With band alignment (HSE06, as a correction to r2SCAN+rVV10), we obtain for a (100)-oriented zircon-type hafnium orthosilicate surface (against: Si) a barrier for electrons from silicon by HSE06 of 2.50 eV, a barrier for holes from silicon by HSE06 of 3.65 eV and a limiting barrier from silicon by HSE06 of 2.50 eV.